DFT (r2SCAN) gives an O atom (bonded to 3 In and 1 Ga; 3.45 Å from the defect) at interstitial H (charge -1; as a hydroxyl; nearest metals Ga at 2.4 Å, In at 2.8 Å, Ga at 2.9 Å, Ga at 3.1 Å and Ga at 3.4 Å) in amorphous indium-gallium oxide (1:2 In:Ga) (remark: such values missed their lab check; a learned potential made the glass; metals trap two of the electrons, and in HSE06 such forms are almost never as stable as charge +1; the sign means little, as η is near 1) a C_Q (e²qQ/h) of ¹⁷O of 2.06 MHz and an EFG asymmetry parameter η of 0.90. HSE06 on r2SCAN geometries predicts that an O atom (bonded to 2 In, 1 Ga and 1 Zn; to 1 In, 1 Ga and 1 Zn without the defect; 3.46 Å from the defect) at an O vacancy holding one H (charge +1; as H on metal; the missing O was bonded to 1 In and 2 Ga; nearest metals Ga at 1.7 Å, Ga at 2.1 Å, In at 2.5 Å, Ga at 3.0 Å and Zn at 3.6 Å) in amorphous InGaZnO_x (In/Ga/Zn molar ratio 3/2/1) (remark: such values missed their lab check; a learned potential made the glass) has a C_Q (e²qQ/h) of ¹⁷O of 2.47 MHz. DFT (r2SCAN) gives an O atom (bonded to 2 In and 2 Zn; 3.08 Å from the defect) at an O vacancy holding one H (charge -1; as H on metal; the missing O was bonded to 2 In, 1 Ga and 1 Zn; nearest metals In at 1.7 Å, Ga at 2.0 Å, In at 2.4 Å, Zn at 2.7 Å and Zn at 3.4 Å) in low-density amorphous InGaZnO4 (4.75 g/cm³) (remark: such values missed their lab check; a learned potential made the glass; it may ionize in a larger cell; metals trap two of the electrons, and in HSE06 such forms are almost never as stable as charge +1) a C_Q (e²qQ/h) of ¹⁷O of 1.90 MHz and an EFG asymmetry parameter η of 0.79. DFT (r2SCAN) gives an O atom (bonded to 3 Ga; 3.20 Å from the defect) at interstitial H (charge +1; as a hydroxyl; nearest metals Ga at 2.4 Å, Ga at 2.5 Å, Ga at 2.9 Å, Ga at 3.0 Å and Ga at 3.0 Å) in amorphous gallium-zinc oxide (5:1 Ga:Zn) (remark: such values missed their lab check; a learned potential made the glass) a C_Q (e²qQ/h) of ¹⁷O of 5.98 MHz and an EFG asymmetry parameter η of 0.10. DFT (r2SCAN) gives an O atom (bonded to 1 Ga and 3 Zn; 3.59 Å from the defect) at an O vacancy (charge 0; the missing O was bonded to 3 Zn; nearest metals Zn at 1.6 Å, Zn at 1.7 Å, Zn at 2.1 Å, Zn at 3.0 Å and Zn at 3.0 Å) in amorphous InGaZnO_x (In/Ga/Zn molar ratio 1/1/4) (remark: such values missed their lab check; a learned potential made the glass) a C_Q (e²qQ/h) of ¹⁷O of 4.11 MHz and an EFG asymmetry parameter η of 0.48. DFT (r2SCAN) gives an O atom (bonded to 2 Ga and 1 Zn at 1.83 to 2.01 Å) (the higher in coupling of 2 such) in amorphous gallium-zinc oxide (2:1 Ga:Zn) (no defects, quench #8) (remark: such values missed their lab check; a learned potential made the glass) a C_Q (e²qQ/h) of ¹⁷O of 5.95 MHz and an EFG asymmetry parameter η of 0.26. HSE06 on r2SCAN geometries gives an O atom (bonded to 3 Zn; to 4 Zn without the defect; 3.25 Å from the defect) at interstitial H (charge +1; as a hydroxyl; nearest metals Zn at 2.4 Å, Ga at 2.5 Å, Zn at 2.6 Å, Zn at 2.6 Å and Zn at 2.8 Å) in amorphous gallium-zinc oxide (1:5 Ga:Zn) (remark: such values missed their lab check; a learned potential made the glass; includes a lasting rearrangement of the glass) a C_Q (e²qQ/h) of ¹⁷O of 4.30 MHz. DFT (r2SCAN) predicts that an O atom (bonded to 3 In at 2.06 to 2.14 Å) in amorphous In-Ga oxide (In:Ga = 3:1) (defect-free, quenched sample 7) (remark: such values missed their lab check; a learned potential made the glass) has a C_Q (e²qQ/h) of ¹⁷O of 4.43 MHz and an EFG asymmetry parameter η of 0.30. HSE06 on r2SCAN geometries predicts that an O atom (bonded to 2 In and 1 Zn; 2.61 Å from the defect) at an O vacancy holding two H (charge 0; as two H on metals; the missing O was bonded to 2 In and 1 Ga; nearest metals In at 1.8 Å, Ga at 2.0 Å, In at 2.9 Å, Zn at 3.1 Å and In at 3.3 Å) in amorphous InGaZnO_x (In/Ga/Zn molar ratio 3/1/1) (remark: such values missed their lab check; a learned potential made the glass; includes a lasting rearrangement of the glass) has a C_Q (e²qQ/h) of ¹⁷O of 3.59 MHz. HSE06 on r2SCAN geometries gives an O atom (bonded to 1 In and 2 Ga; 3.66 Å from the defect) at an O vacancy (charge 0; the missing O was bonded to 1 In and 2 Ga; nearest metals Ga at 1.6 Å, Ga at 2.1 Å, In at 2.2 Å, Ga at 3.0 Å and Ga at 3.3 Å) in amorphous indium-gallium oxide (1:5 In:Ga) (remark: such values missed their lab check; a learned potential made the glass) a C_Q (e²qQ/h) of ¹⁷O of 5.49 MHz. DFT (r2SCAN) predicts that an O atom (bonded to 4 Zn; 3.19 Å from the defect) at an O vacancy (charge +2; the missing O was bonded to 1 In and 3 Zn; nearest metals Zn at 2.2 Å, Zn at 2.4 Å, Zn at 2.4 Å, In at 2.6 Å and Zn at 3.1 Å) in amorphous indium-zinc oxide (1:3 In:Zn) (remark: such values missed their lab check; a learned potential made the glass) has a C_Q (e²qQ/h) of ¹⁷O of 3.02 MHz and an EFG asymmetry parameter η of 0.88. LAK on r2SCAN geometries gives an O atom (bonded to 1 In and 2 Ga; 3.17 Å from the defect) at an O vacancy (charge 0; the missing O was bonded to 1 In and 2 Ga; nearest metals Ga at 1.6 Å, Ga at 1.6 Å, In at 2.9 Å, Ga at 3.1 Å and Zn at 3.1 Å) in amorphous InGaZnO_x (In/Ga/Zn molar ratio 1/2/1) (remark: such values missed their lab check; a learned potential made the glass) a C_Q (e²qQ/h) of ¹⁷O of 5.47 MHz. HSE06 on r2SCAN geometries gives an O atom (bonded to 3 In and 1 Ga; 3.90 Å from the defect) at interstitial H (charge -1; as a hydroxyl; nearest metals Ga at 2.6 Å, In at 2.7 Å, In at 2.7 Å, Zn at 2.8 Å and Zn at 2.8 Å) in amorphous InGaZnO_x (In/Ga/Zn molar ratio 3/1/2) (remark: such values missed their lab check; a learned potential made the glass; metals trap two of the electrons, and in HSE06 such forms are almost never as stable as charge +1; includes a lasting rearrangement of the glass; the sign means little, as η is near 1) a C_Q (e²qQ/h) of ¹⁷O of 1.01 MHz. LAK on r2SCAN geometries predicts that an O atom (bonded to 1 Ga and 2 Zn; 2.89 Å from the defect) at an O vacancy holding two H (charge +2; as one H on metal and a hydroxyl; the missing O was bonded to 1 Ga and 3 Zn; nearest metals Zn at 1.7 Å, Zn at 2.0 Å, Zn at 2.9 Å, Ga at 3.0 Å and Zn at 3.1 Å) in amorphous gallium-zinc oxide (1:2 Ga:Zn) (remark: such values missed their lab check; a learned potential made the glass; includes a lasting rearrangement of the glass) has a C_Q (e²qQ/h) of ¹⁷O of 4.89 MHz. HSE06 on r2SCAN geometries predicts that an O atom (bonded to 1 In, 1 Ga and 1 Zn; 3.17 Å from the defect) at an O vacancy (charge +2; the missing O was bonded to 1 In, 2 Ga and 1 Zn; nearest metals In at 2.4 Å, Ga at 2.5 Å, Zn at 2.7 Å, Ga at 2.8 Å and Zn at 3.2 Å) in amorphous In-Ga-Zn oxide (In:Ga:Zn = 1:4:1) (remark: such values missed their lab check; a learned potential made the glass; includes a lasting rearrangement of the glass) has a C_Q (e²qQ/h) of ¹⁷O of 5.49 MHz. HSE06 on r2SCAN geometries gives an O atom (bonded to 2 In, 1 Ga and 1 Zn; 3.08 Å from the defect) at an O vacancy with one H 2.2 Å away (charge -1; as H on metal; the missing O was bonded to 1 In, 1 Ga and 2 Zn; the metals nearest to the vacant site are Zn at 1.4 Å, Ga at 1.5 Å, Zn at 2.0 Å, In at 2.4 Å and Zn at 3.4 Å) in amorphous InGaZnO_x (In/Ga/Zn molar ratio 4/2/3) (remark: such values missed their lab check; a learned potential made the glass; it may ionize in a larger cell; metals trap two of the electrons, and in HSE06 such forms are almost never as stable as charge +1) a C_Q (e²qQ/h) of ¹⁷O of -2.12 MHz.